Computed values

GGA-PBEsol gives CuAu-I-type Ga$_2$AsSb (-1.2% (001) biaxial strain) a lowest optical phonon frequency at Γ (imaginary shown as negative) of 57.17 cm^-1.

optB88-vdW predicts that HfZr$_3$Si$_4$ in Pm, no. 6 (under +3.6% shear between [100] and [010]) has a theoretical band gap of 0.00 eV.

HSE06@PBE predicts that CsNaPb$_2$Br$_6$ in P4/mmm, no. 123 (in the CsNaPb$_2$I$_6$ lattice) has a theoretical lowest direct band-gap energy E$_{dir}$ of 2.753 eV.

GGA-PBEsol predicts that Mg2Sc in P63/mmc has a mean atomic volume of 23.1 Å3/atom.

LDA gives wurtzite ZnS in P63mc (started as wurtzite) (remark: doubtful: it includes the strain energy of another functional's geometry) a formation energy of -0.94 eV/atom. Experimentally, ZnS (sphalerite, F-43m) has a formation enthalpy of -205.98 kJ/mol (298.15 K).

GGA-PBEsol predicts that LaSn$_2$TaO$_6$ in C2/m, no. 12 has a formation energy of -2.37 eV/atom.

GGA-PBEsol predicts that RbBe$_2$BO$_3$F$_2$ in R32, no. 155 (-2% strain applied along the [0001] axis) has a reciprocal of the direction-averaged inverse hole effective mass of 2.590 m_0, a strain energy E$_s$ of 0.565 meV per atom and an applied uniaxial stress (σ > 0 for tension) of -0.631 GPa.

LDA predicts that Hf$_2$Ti$_2$MoN$_5$ in R3m, no. 160 has a formation energy of -2.06 eV/atom.

rVV10 gives GeBiSbTe4 in R-3m (pressurized to 8 GPa) a mean atomic volume of 28.7 Å3/atom.

GGA-PBEsol gives Ga$_2$AlP$_2$N in P3m1, no. 156 ((11$\bar{2}$0) in-plane biaxial strain of -1.5%, no out-of-plane cell relaxation) an average nearest-neighbor distance of 2.110 Å, a shortest N–X distance (X in the first shell) of 1.870 Å and a d$_{max}$ from N to its first coordination shell of 1.870 Å.

r2SCAN+rVV10 predicts that PtNi3GeSi3 in Pm has a mean atomic volume of 13.0 Å3/atom.

GGA-PBE predicts that Pd$_5$AgSn$_2$ in Pmm2, no. 25 (P = 2.5 GPa) has a N(E$_F$) of 0.402 states/eV per atom.

MS2 predicts that Sr2TiPbO6 in P4/mmm (remark: doubtful: it includes the strain energy of another functional's geometry) has a formation energy of -2.54 eV/atom.

r²SCAN gives a two-dimensional structure of In$_6$Se$_5$S (ε$_{xx}$ = +2%, other strain components zero, x ∥ shortest lattice vector) an electron affinity χ of 4.44 eV.

PET-MAD-S 1.6 (machine-learned potential) predicts that GaScNAs in P3m1, no. 156 has an elastic stiffness constant C$_{44}$ of 31.55 GPa.

EAM (force field) predicts that NiAuAgPb in R$\bar{3}$m, no. 166 (P = 5 GPa) has a mean atomic volume of 17.8 Å3/atom.

GGA-PBEsol gives GeHfO$_4$ in P6$_3$mc, no. 186 (P3m1-type order, 100% pairs of dissimilar atoms) an E − E(P$\bar{6}$m2 ordering) of -18.67 meV per atom.

r²SCAN predicts that Hf$_4$SSe$_5$Te$_2$ in P3m1, no. 156 (in the Pt$_4$SSe$_5$Te$_2$ lattice) has a DOS within ~0.4 eV of E$_F$ of 0.177 states/eV per atom.

GGA-PBE gives CdInGaO$_4$ in Imma, no. 74 a mean atomic volume of 13.2 Å3/atom.

GGA-PBEsol predicts that Sr$_2$Cu$_3$O$_5$ in Immm, no. 71 (-1% (100) biaxial strain) has a d$_{max}$ from Sr to its first coordination shell of 2.702 Å and a relative change in the (100) interplanar spacing of 0.939 %.

LDA gives Zn4SSe3 in P4/mmm (remark: doubtful) a DOS within ~0.2 eV of E$_F$ of 0.273 states/eV per atom.

rSCAN predicts that B2 HfRu in Pm$\bar{3}$m, no. 221 has a bulk modulus B$_0$ of 212 GPa.

HSE predicts that CuCrHfSe$_4$ in P2/m, no. 10 (remark: doubtful: the step to a band edge, which was taken from another method's bands, may not hold here) has a theoretical band gap of 0.68 eV.

revTPSS predicts that SrCaHfTiO$_6$ in F$\bar{4}$3m, no. 216 has a conduction-band effective mass of 0.60 m_0.